{"compound": "Pb2Pt", "space_group": "Fm-3m, #225", "method": "optB86b-vdW", "density of states within about 0.2 eV of the Fermi level [states/eV per atom]": 0.514, "mean Fermi velocity [10⁵ m/s]": 8.666}
{"compound": "TaCr2Mn", "space_group": "F-43m", "system": "-1.2% biaxial strain in the (111) plane", "method": "r2SCAN meta-GGA", "density of states within about 0.2 eV of the Fermi level [states/eV per atom]": 0.500, "mean Fermi velocity [10⁵ m/s]": 2.580, "energy relative to the unstrained cell [meV/atom]": 4.065, "mean in-plane stress, positive in tension [GPa]": -4.358}